Crystal; Symmetry; Case; Method; Remark; Result
BiSb₃TeS₅; #6; -; PBEsol; -; "orientationally averaged effective hole mass (harmonic average) 0.986 m_e; E_mix (ref. BiSb₃S₆ and BiSb₃Te₆, both P21/m) 25.65 meV atom⁻¹"
titanium dioxide; #152; chlorine incorporated on the oxygen sublattice, 1 of 18 replaced; PBEsol; -; "lattice parameter a 5.764 Å; c-axis lattice parameter 6.328 Å; avg. dopant–NN distance (2 neighbors) 2.361 Å; relative change in volume per atom 2.226 %"
magnesium orthogermanate; #70; neutral germanium monovacancy, 28-atom host supercell, chemical potentials taken from the elemental phases; vdW-DF-cx; doubtful: it includes the strain energy of another functional's geometry; energy of formation 10.20 eV
HfTi₅C₃; #12; neutral hafnium monovacancy, 36-atom supercell; r2SCAN; -; "average displacement of first-nearest-neighbor atoms away from the defect site -0.021 Å; maximum change in position of a host atom 0.130 Å"
SrPdBi₂O₆; #146; lutetium incorporated on the strontium sublattice, 1 of 4 replaced; HSE06; doubtful: a hybrid seldom loses a moment, so this one has probably kept a false state from its start; "calculated maximum bandgap in the neighbourhood of the Fermi energy 1.585 eV; calculated energy gap between occupied and unoccupied states 0.000 eV; cell spin magnetic moment 0.000 μ_B; maximum local spin moment 0.000 μ_B"
U₄Ir₄TlIn; #83; -; EV93; -; "N(E) within ~0.4 eV of EF 1.871 states/eV per atom; spin polarization near EF 52.04 %; maximum local spin moment 1.528 μ_B"
orthorhombic lanthanum tantalate; -; -; WC; -; "calculated maximum bandgap in the neighbourhood of the Fermi energy 3.343 eV; calculated energy gap between occupied and unoccupied states 3.343 eV"
Ba3Ag2Sn2; C2/m; (010) surface, 4.9 Å film; r2SCAN; -; surface energy 0.61 J/m^2
PdAsS; #198; (001) surface, film 5.9 angstroms in thickness; r²SCAN+SOC; doubtful: it includes the strain energy of another functional's geometry; surface energy 0.55 J/m^2
Ca₄Ag₂ZnGa; #166; (112̄0) surface, film 12.8 angstroms in thickness; r²SCAN+D3(BJ)+SOC; doubtful: it includes the strain energy of another functional's geometry; surface energy 0.89 J/m^2
Pd₃InSn₂; #63; (100) surface, film 12.2 angstroms in thickness; r2SCAN; -; E_vac − EF 4.53 eV
PtAg₂Cu₃; #47; (110) surface, film 6.6 angstroms in thickness; PBEsol; -; N(E) within ~0.2 eV of EF 0.343 states/eV per atom
LiSr₂RuO₆; #87; -; SevenNet-l3i5 (machine-learned potential); without LO-TO splitting; highest-frequency Γ mode without LO–TO splitting 695 1/cm
Y3Ru3Ga8; C2/m; Ca substituting for Y (16-fold site), 1 in 6; HISS; -; N(E) within ~0.4 eV of EF 0.353 states/eV per atom
MnZn2O3; Cc; -; r2SCAN; -; "lattice parameter a 5.644 Å; lattice parameter b 9.793 Å; c-axis lattice parameter 5.599 Å"
Fe₂CoAuN; #123; -; OFR2; -; volume per atom 11.2 Å³ per atom
ordered MoAs₀.₂₅P₁.₇₅; #1; -; TASK; -; calculated band-gap energy 0.00 eV
SnSi9; I-4; neutral Si interstitial, 30-atom cell; HSE06; -; "calculated maximum bandgap in the neighbourhood of the Fermi energy 0.948 eV; maximum local spin moment 0.000 μ_B"
Ba₂Au₅As₃; #115; neutral interstitial krypton atom, 30-atom supercell; r²SCAN-L; -; N(E) within ~0.4 eV of EF 0.289 states/eV per atom
Cu₂InSn; #59; (001) surface, film 14.2 angstroms in thickness; r2SCAN; -; surface energy 0.90 J/m^2
ordered Hf₀.₂₅Ti₀.₇₅O₂; #71; neutral oxygen monovacancy (site 2 of 3), 36-atom supercell; mTASK; -; "calculated maximum bandgap in the neighbourhood of the Fermi energy 3.176 eV; calculated energy gap between occupied and unoccupied states 0.000 eV"
Sc2Pd2Pb; P4/mbm; -; HSE06; -; calculated band-gap energy 0.00 eV
Mg₂LaPt; #63; -; r2SCAN; -; "lattice parameter a 4.314 Å; lattice parameter b 10.47 Å; c-axis lattice parameter 8.314 Å; density 6.769 g/cm^3; mean NN distance 2.843 Å; minimum interatomic distance 2.793 Å"
Hf₂IrPd; -; (001) surface slab, ~9 Å thick, indexed on the ordered crystal's axes, outermost Ir replaced by Co; r2SCAN; -; N(E) within ~0.2 eV of EF 0.716 states/eV per atom